Relaxed structures from a DFT study of Re on Rh's site at the 1/2⟨110⟩ edge dislocation in Rh (Fm-3m)

They can include metastable forms and reference structures, such as a clean host or a free molecule. Learned potentials proposed many of the starting structures, and made any amorphous part.

The defect in the perfect supercell (ReRh287), relaxed in PBEsol with the first 48 atoms held:
288
Lattice="21.3903 0 0 10.6951 19.6482 0 0 0 9.2623" pbc="T T T"
Rh 5.348 6.549 0
Rh 8.021 6.549 0
Rh 10.695 6.549 0
Rh 13.369 6.549 0
Rh 9.358 2.183 0.772
Rh 17.38 8.733 0.772
Rh 20.053 8.733 0.772
Rh 22.727 8.733 0.772
Rh 20.053 15.282 0.772
Rh 8.021 4.366 1.544
Rh 10.695 4.366 1.544
Rh 18.717 10.916 1.544
Rh 21.39 10.916 1.544
Rh 9.358 0 2.316
Rh 6.685 6.549 2.316
Rh 9.358 6.549 2.316
Rh 12.032 6.549 2.316
Rh 20.053 13.099 2.316
Rh 16.043 8.733 3.087
Rh 18.717 8.733 3.087
Rh 21.39 8.733 3.087
Rh 24.064 8.733 3.087
Rh 9.358 4.366 3.859
Rh 20.053 10.916 3.859
Rh 5.348 6.549 4.631
Rh 8.021 6.549 4.631
Rh 10.695 6.549 4.631
Rh 13.369 6.549 4.631
Rh 9.358 2.183 5.403
Rh 17.38 8.733 5.403
Rh 20.053 8.733 5.403
Rh 22.727 8.733 5.403
Rh 20.053 15.282 5.403
Rh 8.021 4.366 6.175
Rh 10.695 4.366 6.175
Rh 18.717 10.916 6.175
Rh 21.39 10.916 6.175
Rh 9.358 0 6.947
Rh 6.685 6.549 6.947
Rh 9.358 6.549 6.947
Rh 12.032 6.549 6.947
Rh 20.053 13.099 6.947
Rh 16.043 8.733 7.719
Rh 18.717 8.733 7.719
Rh 21.39 8.733 7.719
Rh 24.064 8.733 7.719
Rh 9.358 4.366 8.49
Rh 20.053 10.916 8.49
Rh 2.672 0 0
Rh 5.348 0.001 0
Rh 8.022 0.001 0
Rh 10.694 0 0
Rh 13.368 0.001 0
Rh 16.045 0 0
Rh 18.717 6.55 0
Rh 16.043 6.551 -0.001
Rh 21.39 6.55 0
Rh 24.064 6.551 0
Rh 8.022 13.101 0
Rh 10.694 13.101 0
Rh 16.043 13.099 -0.001
Rh 18.716 13.099 0
Rh 21.39 13.099 0
Rh 24.063 13.099 -0.001
Rh 1.345 2.197 0.775
Rh 4.012 2.184 0.772
Rh 6.685 2.183 0.772
Rh 12.031 2.183 0.772
Rh 14.704 2.183 0.772
Rh 17.371 2.198 0.775
Rh 20.053 2.182 0.769
Rh 6.684 8.731 0.772
Rh 9.358 8.732 0.771
Rh 12.032 8.731 0.772
Rh 14.706 8.732 0.772
Rh 25.401 8.732 0.772
Rh 9.358 15.299 0.761
Rh 12.037 15.278 0.775
Rh 14.705 15.283 0.77
Rh 17.38 15.282 0.772
Rh 22.726 15.282 0.771
Rh 25.401 15.283 0.77
Rh 28.07 15.278 0.775
Rh 2.675 4.369 1.544
Rh 5.348 4.366 1.544
Rh 13.367 4.366 1.544
Rh 16.041 4.37 1.544
Rh 18.717 4.368 1.542
Rh 21.39 4.368 1.542
Rh 8.021 10.914 1.544
Rh 10.695 10.914 1.544
Rh 13.369 10.915 1.544
Rh 16.043 10.915 1.543
Rh 24.064 10.915 1.543
Rh 26.738 10.915 1.544
Rh 10.684 17.466 1.526
Rh 13.368 17.466 1.54
Rh 16.044 17.465 1.545
Rh 18.717 17.465 1.544
Rh 21.389 17.465 1.544
Rh 24.062 17.465 1.544
Rh 26.738 17.466 1.54
Rh 29.421 17.466 1.525
Rh 1.336 0 2.313
Rh 4.008 -0.001 2.314
Rh 6.684 0 2.316
Rh 12.031 0 2.316
Rh 14.707 -0.001 2.314
Rh 17.38 0.001 2.312
Rh 20.053 0.004 2.323
Rh 4.01 6.548 2.315
Rh 14.707 6.547 2.315
Rh 20.053 6.549 2.317
Rh 17.38 6.551 2.316
Rh 22.727 6.551 2.316
Rh 9.358 13.086 2.326
Rh 12.03 13.1 2.316
Rh 14.706 13.098 2.315
Rh 17.379 13.099 2.316
Rh 22.727 13.099 2.316
Rh 25.4 13.099 2.315
Rh 28.076 13.1 2.315
Rh 2.674 2.183 3.088
Rh 5.348 2.183 3.088
Rh 8.021 2.183 3.087
Rh 10.695 2.183 3.088
Rh 13.368 2.183 3.088
Rh 16.042 2.183 3.088
Rh 18.715 2.183 3.083
Rh 21.391 2.183 3.084
Rh 5.348 8.732 3.087
Rh 8.021 8.732 3.087
Rh 10.695 8.731 3.087
Rh 13.369 8.732 3.087
Rh 10.695 15.285 3.088
Rh 13.368 15.283 3.087
Rh 16.042 15.282 3.088
Rh 18.716 15.282 3.087
Rh 21.39 15.282 3.087
Rh 24.063 15.282 3.087
Rh 26.738 15.284 3.086
Rh 29.412 15.285 3.088
Rh 4.011 4.366 3.86
Rh 6.685 4.366 3.86
Rh 12.032 4.366 3.86
Rh 14.705 4.366 3.86
Rh 17.38 4.366 3.858
Rh 20.053 4.369 3.857
Rh 22.727 4.366 3.858
Rh 6.684 10.916 3.86
Rh 9.358 10.913 3.862
Rh 12.032 10.916 3.86
Rh 14.707 10.916 3.858
Rh 17.38 10.916 3.859
Rh 22.727 10.916 3.859
Rh 25.4 10.916 3.858
Rh 12.048 17.465 3.859
Rh 14.708 17.465 3.86
Rh 17.381 17.465 3.859
Rh 20.053 17.465 3.859
Rh 22.725 17.465 3.859
Rh 25.398 17.465 3.859
Rh 28.058 17.465 3.859
Rh 30.748 17.465 3.859
Rh 2.673 -0.001 4.632
Rh 5.348 0 4.631
Rh 8.021 0 4.632
Rh 10.695 0 4.631
Rh 13.369 0 4.631
Rh 16.043 -0.001 4.631
Rh 24.064 6.55 4.631
Rh 16.043 6.55 4.631
Rh 18.716 6.551 4.631
Rh 21.391 6.551 4.631
Rh 8.02 13.1 4.635
Rh 10.696 13.099 4.635
Rh 13.37 13.099 4.631
Rh 16.043 13.099 4.631
Rh 18.716 13.099 4.631
Rh 21.39 13.099 4.631
Rh 24.064 13.099 4.631
Rh 26.737 13.099 4.63
Rh 10.695 19.645 4.63
Rh 29.412 19.645 4.63
Rh 1.335 2.183 5.403
Rh 4.011 2.184 5.404
Rh 6.684 2.183 5.403
Rh 12.032 2.183 5.403
Rh 14.705 2.184 5.404
Rh 17.381 2.182 5.403
Rh 20.053 2.196 5.393
Rh 6.684 8.731 5.403
Rh 9.358 8.733 5.401
Rh 12.032 8.731 5.403
Rh 14.705 8.735 5.403
Rh 25.402 8.735 5.403
Rh 9.358 15.279 5.395
Rh 12.031 15.282 5.406
Rh 14.704 15.283 5.404
Rh 17.38 15.282 5.403
Rh 22.727 15.282 5.403
Rh 25.403 15.283 5.404
Rh 28.075 15.282 5.405
Rh 2.674 4.367 6.175
Rh 5.348 4.367 6.175
Rh 13.368 4.367 6.176
Rh 16.043 4.367 6.175
Rh 18.716 4.368 6.174
Rh 21.391 4.368 6.174
Rh 8.021 10.914 6.176
Rh 10.695 10.914 6.176
Rh 13.371 10.912 6.174
Rh 16.044 10.916 6.175
Rh 24.063 10.916 6.175
Rh 26.736 10.913 6.174
Rh 10.685 17.465 6.192
Rh 13.369 17.465 6.179
Rh 16.045 17.465 6.174
Rh 18.718 17.465 6.175
Rh 21.389 17.465 6.175
Rh 24.062 17.465 6.174
Rh 26.738 17.465 6.178
Rh 29.422 17.465 6.192
Rh 1.342 0.005 6.943
Rh 4.01 -0.001 6.949
Rh 6.685 0 6.947
Rh 12.031 0 6.947
Rh 14.706 -0.001 6.949
Rh 17.375 0.004 6.943
Rh 20.053 6.55 6.947
Rh 4.011 6.55 6.947
Rh 14.706 6.55 6.946
Rh 17.38 6.551 6.946
Rh 22.727 6.551 6.947
Rh 9.358 13.101 6.949
Rh 12.04 13.085 6.943
Rh 14.707 13.099 6.946
Rh 17.38 13.099 6.947
Rh 22.726 13.099 6.946
Rh 25.399 13.099 6.946
Rh 28.066 13.085 6.943
Rh 30.748 19.632 6.957
Rh 2.672 2.183 7.72
Rh 5.348 2.183 7.719
Rh 8.021 2.183 7.719
Rh 10.695 2.183 7.719
Rh 13.368 2.183 7.719
Rh 16.044 2.183 7.72
Rh 18.718 2.181 7.718
Rh 21.389 2.182 7.718
Rh 5.348 8.731 7.719
Rh 8.022 8.732 7.718
Rh 10.694 8.732 7.718
Rh 13.369 8.731 7.719
Rh 10.685 15.299 7.724
Rh 13.367 15.282 7.719
Rh 16.043 15.281 7.718
Rh 18.717 15.282 7.718
Rh 21.389 15.282 7.719
Rh 24.063 15.281 7.718
Rh 26.74 15.282 7.719
Rh 29.422 15.298 7.724
Rh 4.011 4.367 8.49
Rh 6.685 4.366 8.491
Rh 12.031 4.366 8.491
Rh 14.706 4.367 8.49
Rh 17.38 4.368 8.489
Rh 20.053 4.364 8.489
Rh 22.727 4.368 8.489
Rh 6.684 10.914 8.492
Rh 9.358 10.918 8.492
Rh 12.032 10.914 8.492
Rh 14.706 10.916 8.491
Rh 17.38 10.916 8.491
Rh 22.726 10.916 8.491
Rh 25.4 10.915 8.49
Rh 12.011 17.465 8.49
Rh 14.719 17.465 8.49
Rh 17.381 17.465 8.491
Rh 20.053 17.465 8.491
Rh 22.725 17.465 8.49
Rh 25.388 17.465 8.491
Rh 28.095 17.466 8.491
Re 30.748 17.465 8.49
Rh 13.367 13.1 9.261
Rh 26.739 13.099 9.261
Rh 10.685 19.633 9.256
Rh 29.422 19.632 9.256
